{"formula": "amorphous InGaZnO4", "case": "O atom (of a hydroxyl; neighbours Zn at 2.07 Å (which has 5 O), In at 2.30 Å (5 O); H at 0.971 Å; 0.97 Å from the defect) at interstitial H (charge -1; as a hydroxyl; nearest metals Zn at 2.4 Å, Ga at 2.4 Å, Zn at 2.5 Å, In at 2.7 Å and In at 2.8 Å)", "xc": "LAK on r2SCAN geometries", "remark": "such values missed their lab check; a learned potential made the glass; metals trap two of the electrons, and in HSE06 such forms are almost never as stable as charge +1", "¹⁷O C_Q [MHz]": -6.34, "quadrupolar asymmetry parameter ηQ": 0.47}
{"formula": "Ru(CH3C(O)CHC(CH2)O)* → Ru* + CH3C(O)CHC(CH2)O* on Ru(10-11)", "xc": "RPBE//rev-vdW-DF2", "remark": "this method puts whole depositions too far uphill", "reaction energy E_rxn, non-interacting separate adsorbates [eV]": -0.18}
{"formula": "densified non-crystalline SiO2", "case": "one N2 molecule, at the bottleneck of one simulation cell, within a ring of 7 Si and 7 O, centered 1.85 Å from the nearest atom of the unperturbed glass, shortest contact N···O 2.38 Å", "xc": "rev-vdW-DF2 on r2SCAN+rVV10 geometries", "remark": "not checked against measurements; the glass is a bond-switching model", "permeation activation energy EP (maximum along the most favorable pathway through the glass, measured from the free gas) [eV]": 2.55, "Ea for diffusion (highest transition state on the easiest route through the glass vs. the most stable site) [eV]": 2.16}
{"formula": "amorphous 3:1:2 indium-gallium-zinc oxide", "case": "O atom (bonded to 1 In, 1 Ga and 2 Zn; 3.24 Å from the defect) at interstitial H (charge -1; as H on metal; nearest metals In at 1.8 Å, Zn at 1.8 Å, In at 2.8 Å, Zn at 2.8 Å and Zn at 3.0 Å)", "xc": "r2SCAN", "remark": "such values missed their lab check; a learned potential made the glass; usually not the lowest form at this charge; includes a lasting rearrangement of the glass", "¹⁷O C_Q [MHz]": -2.76, "quadrupolar asymmetry parameter ηQ": 0.63}
{"formula": "bare TiN(100) surface", "case": "MoO2Cl2 adsorbed on a full inhibitor layer of benzenethiol (bound by PhSH → C6H5S* + ½ H2; 2.8 per nm²), 1.78 nm² periodic slab model", "xc": "transition-state theory on optB88-vdW//r2SCAN+rVV10", "remark": "not checked against measurements; with estimated vibrations", "Ea(molecular desorption, 400 °C) in the Arrhenius rate law [eV]": 1.29, "lg(k_des/s⁻¹), molecular desorption, T = 250 °C": 6.7, "lg(k_des/s⁻¹), molecular desorption, T = 400 °C": 9.5, "lg(k_des/s⁻¹), molecular desorption, T = 550 °C": 11.2}
{"formula": "the reaction CHCC* → CH* + C2* on Co/Si-terminated CoSi2(110)", "xc": "harmonic transition-state theory on optB88-vdW//rev-vdW-DF2", "remark": "the same calculation in rev-vdW-DF2 missed its lab check on barriers", "log10 of the rate constant of the forward reaction in s⁻¹ at 200 °C": -3.5, "log10 of the rate constant of the forward reaction in s⁻¹ at 300 °C": -0.6, "log10 of the rate constant of the forward reaction in s⁻¹ at 400 °C": 1.4, "log10 of the reverse rate constant in s⁻¹ at 300 °C, per site at unit coverages": 3.3}
{"formula": "CsCl-type ScAl(110) with one O adatom per surface cell", "case": "surface cell area 128 Å²", "xc": "r2SCAN", "remark": "the bare face reconstructs in this cell", "mean interatomic distance of bonded Al–O pairs linking added atoms and substrate [Å]": 1.85, "mean interatomic distance of bonded Sc–O pairs linking added atoms and substrate [Å]": 2.00}
{"formula": "NiAl (CsCl prototype), Σ3 (112)[1-10] symmetric tilt grain boundary, Ni on Al site", "case": "a single antisite in a boundary cell of area 0.80 nm²", "xc": "r2SCAN", "remark": "not checked against measurements", "antisite-induced change in the ideal work of separation, per antisite atom, in the Rice-Wang model (negative if cohesion is weakened), antisite atom at the lowest-energy site on either fracture surface [eV]": 0.38, "change in work of separation normalised per unit area, antisite at its most stable site on either fracture surface [J/m2]": 0.08, "ΔE_seg (free surface) for an antisite atom moving from a bulk NiAl substitutional site to its lowest-energy site on either fracture surface, negative if bound [eV]": -0.06}